{"compound": "Fm-3m VN(100) on Pnma YAlO3(100)", "method": "r²SCAN+rVV10 with HSE06 band edges", "remark": "this method failed a lab check: a barrier's change between two metals on one substrate", "electron Schottky barrier [eV]": 2.88, "hole Schottky barrier [eV]": 4.47}